DFT results

murdochite-type Mg<sub>6</sub>MnO<sub>8</sub>
functional: r2SCAN+U
one-dimensional r.m.s. amplitude of vibration of magnesium atoms at 298 K: 0.065 Å
one-dimensional r.m.s. amplitude of vibration of manganese atoms at 298 K: 0.050 Å
one-dimensional r.m.s. amplitude of vibration of oxygen atoms at 298 K: 0.063 Å

Gd2Si2O7 (space group C2/m), at 300 K
functional: r²SCAN
median mean free path of heat carriers: 36 nm
median group velocity of heat-carrying phonons: 3.1 km/s
τ<sub>median</sub> of heat-conducting phonons: 9.4 ps

pyrochlore Sn<sub>2</sub>Ta<sub>2</sub>O<sub>7</sub>, p-type carriers
functional: HSE06 with spin–orbit coupling
remark: The holes are so heavy that they may hop rather than move in bands, which the calculation assumes
Seebeck coefficient α for a doping density of 1e+18/cm³ at room temperature: 792 μV/K
Seebeck coefficient α for a doping density of 1e+19/cm³ at room temperature: 594 μV/K
Seebeck coefficient α for a doping density of 1e+20/cm³ at room temperature: 396 μV/K
Seebeck coefficient α for a doping density of 1e+21/cm³ at room temperature: 201 μV/K

Ag2 S3 Se1 Y2 (space group Cm, No. 8)
functional: r²SCAN
optical permittivity ε<sub>opt</sub>: 7.17
lattice contribution to the static dielectric constant: 9.81
n: 2.68
optical anisotropy Δn: 0.133
below-bandgap Fresnel reflectance: 0.208
high-frequency polarizability α<sub>∞</sub>: 29.0 Å³ per formula unit

Mg1 Sr1 Te2 (space group R-3m, No. 166)
functional: r2SCAN+rVV10
remark: without LO-TO splitting
maximum zone-center phonon frequency (no LO-TO splitting): 220 cm⁻¹

Cd2BeO3 (space group Cmc21), electrons
functional: HSE06 with spin–orbit coupling
Seebeck coefficient α for a doping density of 1e+18/cm³ at 900 K: -481 μV/K
Seebeck coefficient α for a doping density of 1e+19/cm³ at 900 K: -286 μV/K
Seebeck coefficient α for a doping density of 1e+20/cm³ at 900 K: -117 μV/K

Au1 S2 Y1 (space group R-3m, No. 166)
functional: r2SCAN+rVV10
remark: has imaginary modes
softest phonon mode frequency (negative if unstable): -11 cm⁻¹
frequency of the highest phonon mode: 409 cm⁻¹

In1 Pd1 Th1 (space group P-62m, No. 189)
functional: r²SCAN
Th-projected mean phonon frequency: 83 cm⁻¹
Pd-projected mean phonon frequency: 105 cm⁻¹
In-projected mean phonon frequency: 120 cm⁻¹

Y2(CN2)3 (space group C2/m), holes
functional: r2SCAN with spin–orbit coupling
Seebeck coefficient α for a doping density of 1e+18/cm³ at 600 K: 713 μV/K
Seebeck coefficient α for a doping density of 1e+19/cm³ at 600 K: 514 μV/K
Seebeck coefficient α for a doping density of 1e+20/cm³ at 600 K: 318 μV/K
Seebeck coefficient α for a doping density of 1e+21/cm³ at 600 K: 136 μV/K

Cu1 K2 Se4 Ta1 (space group Fddd, No. 70), 300 K
functional: r2SCAN+rVV10
median velocity of phonons carrying heat along the worst-conducting direction: 1.1 km/s
κ-weighted median phonon lifetime for transport along the least conductive direction: 14 ps

As1 Ru1 Te1 (space group P2<sub>1</sub>/c, No. 14)
functional: r²SCAN
remark: without LO-TO splitting
maximum zone-center phonon frequency (no LO-TO splitting): 294 cm⁻¹

Ag2 B2 S3 Se1 (space group C2, No. 5)
functional: r²SCAN
remark: signs depend on the cell's orientation
linear electro-optic coefficient r<sub>32</sub>: -2.05 pm/V
linear electro-optic coefficient r<sub>61</sub>: 1.53 pm/V
linear electro-optic coefficient r<sub>12</sub>: 1.51 pm/V
linear electro-optic coefficient r<sub>43</sub>: -1.41 pm/V
linear electro-optic coefficient r<sub>63</sub>: -1.28 pm/V
linear electro-optic coefficient r<sub>52</sub>: -1.06 pm/V